{"formula": "SbAs3Te6", "sg": "P21/m", "xc": "r2SCAN+rVV10", "shear modulus [GPa]": 9, "Young's modulus of elasticity [GPa]": 23}